formula & symmetry & system & functional & remark & enthalpy relative to the P3221 structure [meV/atom] \\
\hline
Se & P3$_1$21 & under 4 GPa pressure & PBE0 & doubtful: it includes the strain energy of another functional's geometry & -0.340 \\